Calculated properties

16-cation-layer free-standing (110) slab of NaCl-type GaN (Fm-3m), bare by r2SCAN+rVV10 (remark: not checked against measurements; the film's outer layers changed phase) -> excess energy per surface area (mean of both faces, relative to the crystal) 1.184 J/m², energy relative to the bulk wurtzite (P63mc) phase 983.9 meV per cation, magnitude of the difference between its faces' vacuum levels 0.00 eV